Simulation summary

rhombohedral Ca₂NbBiO₆ [#146] / DFT-PBEsol / directionally averaged hole effective mass (harmonic mean) 1.257 m_0 / median photon energy of the optical transitions 6.018 eV
cubic GeHfO₃ [#221], pressurized to 9 GPa / BLYP (remark: doubtful) / directionally averaged hole effective mass (harmonic mean) 1.614 m_0
orthorhombic C₂₆H₁₈N₄Ni [#36], pressurized to 6 GPa / TM / directionally averaged hole effective mass (harmonic mean) 1.703 m_0
monoclinic MgHg₂Se₃ [#9] / TM / directionally averaged hole effective mass (harmonic mean) 0.163 m_0
trigonal GaSF [#156], pressurized to 1 GPa / rVV10 / directionally averaged hole effective mass (harmonic mean) 1.692 m_0
rhombohedral Ga₄B₃As₇ [#146] / MS0 / directionally averaged hole effective mass (harmonic mean) 0.209 m_0
tetragonal Sn₂TiO₄ [#135] / DFT-PBEsol / directionally averaged hole effective mass (harmonic mean) 0.755 m_0
tetragonal AuAlGeSe₄ [#82], keeping the AuAlSiSe₄ lattice / DFT (LDA) / directionally averaged hole effective mass (harmonic mean) 0.200 m_0
monoclinic C₅H₁₂N₂S [#14], pressurized to 2 GPa / DFT (LDA) (remark: doubtful) / directionally averaged hole effective mass (harmonic mean) 3.704 m_0
tetragonal SbGaO₃ [#99] / DFT (LDA) / directionally averaged hole effective mass (harmonic mean) 0.561 m_0
rhombohedral RbK₄CuSb₂ [#166] / AM05 / directionally averaged hole effective mass (harmonic mean) 0.867 m_0
orthorhombic AlNbO₄ [#18] / DFT-PBEsol / directionally averaged hole effective mass (harmonic mean) 1.514 m_0 / VRH shear modulus G 104.3 GPa / modulus of elasticity (Hill average) 268.8 GPa / νH 0.289 / longitudinal wave velocity of the polycrystalline aggregate 8.366 km s⁻¹
pyrochlore Bi₂Sn₂O₇, under biaxial strain of +2% in the (110) plane, other dimensions fixed / DFT-PBEsol (remark: doubtful) / directionally averaged hole effective mass (harmonic mean) 3.370 m_0
rhombohedral PbZrO₃ [#167] / DFT-r2SCAN / directionally averaged hole effective mass (harmonic mean) 0.739 m_0 / median photon energy of the optical transitions 6.593 eV
3C-SiC [F-43m], +1% biaxial strain in the (111) plane / GLLB-SC / directionally averaged hole effective mass (harmonic mean) 0.522 m_0 [observed: unstrained SiC (3C, F-43m): hole mass 0.45 m_e]
rhombohedral KFeF₆ [#148] / DFT-PBEsol (remark: doubtful) / directionally averaged hole effective mass (harmonic mean) 4.836 m_0
monoclinic PbHg₂SeTe₂ [#8] / GLLB-SC / directionally averaged hole effective mass (harmonic mean) 0.673 m_0
triclinic Mg₅CdS₂Se₄ [#1] / mBJ / directionally averaged hole effective mass (harmonic mean) 0.762 m_0
C4H8N3O4P [P1], at 1.5 GPa / rVV10 (remark: doubtful) / directionally averaged hole effective mass (harmonic mean) 4.272 m_0
trigonal Pb₅CdSeTe₅ [#156] / LAK / directionally averaged hole effective mass (harmonic mean) 0.216 m_0
monoclinic KRbCd₂Co₂Cl₁₂ [#5] / DFT-PBEsol (remark: doubtful) / directionally averaged hole effective mass (harmonic mean) 4.861 m_0
CAsF5N2OTe2 [P21/c] / r²SCAN+D3(BJ) (remark: doubtful) / directionally averaged hole effective mass (harmonic mean) 3.411 m_0
orthorhombic Cs₄Ca₂Cl₄IBr₃ [#38], uniaxial strain ε = +0.5% along [010] / DFT (LDA) (remark: doubtful) / directionally averaged hole effective mass (harmonic mean) 1.681 m_0
trigonal HgO [#154], (101̄0) biaxial strain, ε = +0.75% / vdW-DF-C09 (remark: doubtful) / directionally averaged hole effective mass (harmonic mean) 1.098 m_0
trigonal Li₁₄P₂N₆O₃ [#147] / DFT-PBEsol (remark: doubtful) / directionally averaged hole effective mass (harmonic mean) 2.364 m_0
cyclohexasulfur (S), pressurized to 0.5 GPa / DFT-r2SCAN / directionally averaged hole effective mass (harmonic mean) 2.666 m_0
triclinic ZnBiAlSeTe₃ [#1] / AK13 (remark: doubtful) / directionally averaged hole effective mass (harmonic mean) 0.493 m_0
tetragonal LiIn₅S₄Se₄ [#111], uniaxial strain ε = -2% along [110] / DFT-PBEsol (remark: doubtful) / directionally averaged hole effective mass (harmonic mean) 0.363 m_0
triclinic C₉H₅F₃MoO₃ [#1], pressurized to 4 GPa / rVV10 (remark: doubtful) / directionally averaged hole effective mass (harmonic mean) 6.282 m_0
triclinic C₆H₈B₂O₄ [#2], (010) biaxial strain, ε = +2.4% / r²SCAN+D3(BJ) (remark: doubtful) / directionally averaged hole effective mass (harmonic mean) 1.566 m_0
tetragonal Sr₂SnMg₂Se₅ [#107] / DFT-PBEsol / directionally averaged hole effective mass (harmonic mean) 0.169 m_0
ScNbO4 [P-4m2] / TPSS / directionally averaged hole effective mass (harmonic mean) 1.205 m_0